HSEsol gives CsCd2Cl5 (P-3m1, No. 164) a total magnetic moment per atom of 0.0 μ_B/atom.

r2SCAN+rVV10 gives CuMnBr4 (P-42c) (remark: the magnetic order is undecided) a maximum local moment m_max of 4.21 μB, a saturation magnetic polarisation J_s of 0.27 T and an E(lowest non-FM order) − E(FM) of 2 meV per magnetic atom.

r2SCAN+U predicts that CsCrF5 (Immm, No. 71) has a maximum local moment m_max of 1.60 μB, a saturation magnetic polarisation J_s of 0.00 T and an E(lowest non-FM order) − E(FM) of -7 meV per magnetic atom.

r²SCAN gives KGaGeAs2 (P63mc) a total magnetic moment per atom of 0.0 μ_B/atom.